Computed values

DFT (PBEsol) predicts that the (100) facet of MoGeSi [I4mm] (d_slab = 4.9 Å) has a surface energy of 2.5 J/m2.
DFT (PBE) gives the (112̄0) facet of Li₂NbBiO₆ [R3̄] (d_slab = 7.8 Å) (remark: doubtful: it includes the strain energy of another functional's geometry) a surface energy of 0.9 J/m2.
PET-OMAD-S (machine-learned potential) gives the (100) facet of Pb₂SSe [Pmn2₁] (d_slab = 4.3 Å) (remark: doubtful) a surface energy of 0.3 J/m2.
PW91 gives the (101̄0) facet of PdNi [R3̄m] (d_slab = 4.6 Å) (remark: doubtful: it includes the strain energy of another functional's geometry) a surface energy of 1.8 J/m2.
PET-OMat-S (machine-learned potential) predicts that the (112̄0) facet of HgCdSTe [P3m1] (d_slab = 8.7 Å) has a surface energy of 0.1 J/m2.
DFT-LDA gives the (001) surface of CuSe2 [Pa-3] (9.1 Å film) (remark: doubtful: it includes the strain energy of another functional's geometry) a surface energy of 0.4 J/m2.
WC gives the (101̄0) facet of CdSn₂Te₃ [P3̄m1] (d_slab = 15.5 Å) a surface energy of 0.4 J/m2.
r2SCAN+D3(BJ)-ATM gives the (110) facet of ScInN₂ [P4/mmm] (d_slab = 6.9 Å) a surface energy of 1.3 J/m2.
DFT (PBE) gives the (010) facet of HfTiSi₂ [P2₁/m] (d_slab = 7.4 Å) (remark: doubtful: it includes the strain energy of another functional's geometry) a surface energy of 1.9 J/m2.
MACE-MPA-0 (machine-learned potential) predicts that the (001) facet of Ni₃Bi₄ [C2/m] (d_slab = 10.9 Å) has a surface energy of 0.3 J/m2.
DFT (PBE) gives the (010) facet of Mg₅S₃Se₂ [Cm] (d_slab = 8.2 Å) (remark: doubtful: it includes the strain energy of another functional's geometry) a surface energy of 0.5 J/m2.
r2SCAN meta-GGA predicts that the (100) facet of InGa₂As₃ [I4̄m2] (d_slab = 10.4 Å) has a surface energy of 0.7 J/m2.
DFT (PBEsol) predicts that the (110) facet of bcc strontium (d_slab = 9.9 Å) has a surface energy of 0.4 J/m2.
PET-OMat-S (machine-learned potential) predicts that the (110) facet of L21 MnNi₂Sb (d_slab = 6.2 Å) has a surface energy of 1.0 J/m2.
r2SCAN meta-GGA predicts that the (112̄0) facet of MgZnO₂ [R3m] (d_slab = 8.2 Å) (remark: doubtful: it includes the strain energy of another functional's geometry) has a surface energy of 1.3 J/m2.
r2SCAN meta-GGA gives the (001) facet of HfTa₂Si₆ [C222] (d_slab = 19.9 Å) a surface energy of 2.5 J/m2.
r2SCAN+rVV10 gives the (001) facet of titanium dioxide(B) (d_slab = 12.5 Å) (remark: doubtful: it includes the strain energy of another functional's geometry) a surface energy of 0.8 J/m2. Measurements on TiO2 (rutile, P42/mnm) find a mean surface energy of 2.2 J/m² (surface enthalpy).
WC gives the (001) surface of Co [Fm-3m] (15.8 Å film) (remark: doubtful: it includes the strain energy of another functional's geometry) a surface energy of 2.9 J/m2. In experiments on Co (Fm-3m), the mean surface energy is 2.282 J/m² (high temperature, near melting point).
DFT (PBEsol) predicts that the (0001) facet of 4H-silver [P6₃/mmc] (d_slab = 4.7 Å) (remark: doubtful: the k-mesh, or the interpolation on it, may be too coarse) has a surface energy of 1.0 J/m2. Measurements on Ag (Fm-3m) find a mean surface energy of 1.14 J/m² (crystal-vapor).
DFT (PBEsol) gives the (112̄0) facet of TlBiSeTe [R3m] (d_slab = 8.7 Å) a surface energy of 0.3 J/m2.
DFT (PBEsol) predicts that the (010) surface of GaAlAs2 [Cm] (6.0 Å film) has a surface energy of 0.7 J/m2.
r2SCAN meta-GGA predicts that the (110) facet of lithium aluminum hydride (LiAlH₄) [P4̄3m] (d_slab = 5.7 Å) (remark: doubtful: it includes the strain energy of another functional's geometry) has a surface energy of 0.2 J/m2.
DFT (PBE) predicts that the (110) facet of CsCl-type LiAg (d_slab = 17.6 Å) (remark: doubtful: it includes the strain energy of another functional's geometry) has a surface energy of 0.6 J/m2.
revTPSS gives the (112̄0) facet of Ga₅P₃As₂ [R3m] (d_slab = 7.8 Å) (remark: doubtful: it includes the strain energy of another functional's geometry) a surface energy of 0.7 J/m2.